{"compound": "Pb3Ti4F18", "space_group": "R-3", "method": "r2SCAN meta-GGA", "density [g/cm³]": 5.05, "energy above competing phases [meV/atom]": 69, "cohesive energy [eV/atom]": 4.92}
{"compound": "L21 ScAu2Al", "method": "DFT-LDA", "density [g/cm³]": 11.54, "states at Fermi level [per eV per atom]": 0.46}
{"compound": "PaUTc2", "space_group": "Fm-3m", "method": "DFT (PBE)", "density [g/cm³]": 13.99, "energy above competing phases [meV/atom]": 129, "cohesive energy [eV/atom]": 6.78, "states at Fermi level [per eV per atom]": 1.91}
{"compound": "GdSc2B6", "space_group": "C2/m", "method": "r2SCAN meta-GGA", "density [g/cm³]": 5.28, "cohesive energy [eV/atom]": 6.20, "states at Fermi level [per eV per atom]": 0.30}